{"compound": "Ag₄Zn₂Si₂Se₃S₅", "space_group": "P1", "method": "PBEsol+U", "remark": "doubtful: it includes the strain energy of another functional's geometry", "mixing energy relative to Ag₂ZnSiS₄ and Ag₂ZnSiSe₄ in the Pc structure [meV per atom]": 0.390}
{"compound": "Ag₄Zn₂Si₂Se₇S", "space_group": "P1", "method": "DFT-HSE06", "remark": "doubtful: it includes the strain energy of another functional's geometry", "mixing energy relative to Ag₂ZnSiS₄ and Ag₂ZnSiSe₄ in the Pc structure [meV per atom]": 0.515}